DFT results

| crystal | space group | functional | result |
|---|---|---|---|
| BiPtTe | Pmn2₁ | r²SCAN+rVV10 | nearest neighbours (Pt–Te) 2.70 Å; nearest neighbours (Bi–Pt) 2.77 Å |
| BaLaBi | I4/mmm | r²SCAN+rVV10 | nearest neighbours (La–Bi) 3.49 Å; nearest neighbours (Ba–Bi) 3.64 Å |
| Tb₂Al₃Ge₄ | Cmce | r²SCAN | nearest neighbours (Al–Ge) 2.50 Å; nearest neighbours (Tb–Ge) 3.05 Å |
| Rb₅Cr₂S₆ | C2/c | r²SCAN+rVV10 | nearest neighbours (Cr–S) 2.18 Å; nearest neighbours (Rb–S) 3.18 Å |